DFT results

HSE predicts that the (100) surface of RbMgAgTe2 (I-4m2) (9.0 Å film) has a mean distance to the closest neighbouring atom of 2.941 Å and a shortest interatomic contact of 2.678 Å.
r²SCAN predicts that the (110) surface of Ba4GaO (Pmn21) (12.4 Å film) has a mean distance to the closest neighbouring atom of 2.686 Å, a distance between the top and bottom atomic planes of the slab of 11.49 Å and a shortest interatomic contact of 2.393 Å.
GGA-PBEsol predicts that a (1 0 0) slab of tetragonal NbSiSb (P4/nmm, tetragonal) (5.4 Å film) has a specific surface energy of 1.9 J/m².
r²SCAN+SOC gives monoclinic ordered InSn0.5Ge0.5Te2 (P2/m, monoclinic) a density of electronic states g(E) within roughly 0.4 eV on either side of the Fermi level of 0.379 states/eV per atom.
HSE predicts that cubic ZrCu2In (Fm-3m, cubic) has a density of electronic states g(E) within roughly 0.2 eV on either side of the Fermi level of 0.262 states/eV per atom and a mean magnitude of the group velocity on the Fermi surface of 8.666 10⁵ m/s.
HLE16 gives monoclinic Pd2GeO6 (C2/m, monoclinic) a hole eff. mass (directional harmonic avg.) of 2.957 m0.
GGA-PBEsol predicts that Li on the Ca site (Li_{Ca}) (site 2 of 2) in hexagonal Ca3As2P (P-62m, hexagonal) (1 in 18) has a substitution energy E_sub of 1.8 eV.
r²SCAN gives orthorhombic LaIr2Al3 (Cmcm, orthorhombic) an a of 10.01 Å, a b of 7.902 Å and a lattice parameter c of 5.603 Å.
PBEsol+DMFT gives Ni on the Ti site (Ni_{Ti}) in trigonal Ba3HfTi2O9 (P-3m1, trigonal) (1 in 4) a maximum dynamically screened moment of a d shell in the paramagnetic state of 0.026 μ_B and a largest instantaneous d-shell magnetic moment of 1.199 μ_B.
HSE03 predicts that orthorhombic Sr2Ag5Al3 (C222, orthorhombic) has a density of electronic states g(E) within roughly 0.4 eV on either side of the Fermi level of 0.299 states/eV per atom.
GGA-PBEsol predicts that orthorhombic Zr2MoGe6 (C222, orthorhombic) has a density of electronic states g(E) within roughly 0.4 eV on either side of the Fermi level of 0.322 states/eV per atom.
MS-PBEl gives a (0001) slab of hexagonal ScZr3In3 (P63/m, hexagonal) (12.2 Å film) an electron work function of 3.8 eV.
GGA-PBEsol predicts that Y on the Pr site (Y_{Pr}) in tetragonal PrRu2P2 (I4/mmm, tetragonal) (1 in 5) has a substitution energy E_sub of -0.2 eV.
GGA-PBEsol gives Cu on the Ag site (Cu_{Ag}) in triclinic Mg13Ag2 (P-1, triclinic) (1 in 6) a substitution energy E_sub of 0.5 eV.
r²SCAN+D3(BJ) gives Bi on the Nb site (Bi_{Nb}) (site 1 of 2) in trigonal Hf2ZrNb2S10 (P3m1, trigonal) (1 in 6) a substitution energy E_sub of 2.8 eV.
optB88-vdW predicts that monoclinic ordered CaAs0.25P1.75 (Cm, monoclinic) has a density of electronic states g(E) within roughly 0.4 eV on either side of the Fermi level of 0.193 states/eV per atom.